crystal	symmetry	system	theory	remark	result
GaN	#186	Cr substituting for Ga at an a-type threading edge dislocation (TED), Burgers vector 1/3⟨11-20⟩, line along [0001], glide plane (1-100), core structure: 5/7 ring, one defect per 10.4 Å of line	r2SCAN	not checked against measurements	ε(+1/0) − E$_{VBM}$ in the bulk 1.82 eV
SiC	P63mc	interstitial H at the threading edge (a-type) dislocation, 4H polytype, Burgers vector 1/3⟨11-20⟩, line along [0001], glide plane (1-100), lowest core structure found, one defect per 10.1 Å of line	r2SCAN	not checked against measurements	ε(+1/0) − E$_{VBM}$,bulk at the core 0.79 eV; ε(0/-1) − E$_{VBM}$,bulk at the core 1.20 eV; ε(+1/-1) − E$_{VBM}$ in the bulk 1.35 eV
GaAs	#216	O_As substitutional defect at a 90° Shockley partial with Ga core, Burgers vector 1/6⟨112⟩, line along ⟨110⟩, glide plane (111), core structure: glide set, with the double-period reconstruction, one defect per 16.0 Å of line	r2SCAN	not checked against measurements	ε(+1/-1) − E$_{VBM}$ in the bulk 0.71 eV
Si	#227	positive (interstitial-type) Frank partial with an Co interstitial, Burgers vector 1/3⟨111⟩, line along ⟨110⟩, fault plane (111), core structure: 5/7 ring, with every atom fourfold, one defect per 15.4 Å of line	r2SCAN	not checked against measurements	ε(+1/0) − E$_{VBM}$ in the bulk 0.55 eV